Calculated properties

Formula  Space group  Theory  Result
Ta2Ru3Al  P4/mmm, #123  SevenNet-l3i5 (machine-learned potential)  C44 15.19 GPa; Poisson's ratio (Voigt–Reuss–Hill average) 0.442; longitudinal wave speed cL in a polycrystal 4.836 km/s; transverse wave speed cT in a polycrystalline solid 1.564 km/s; ΘD (elastic) 213.8 K
Li3MoO3F3  R3, #146  r2SCAN+D3(BJ)-ATM  theoretical energy band gap 4.5 eV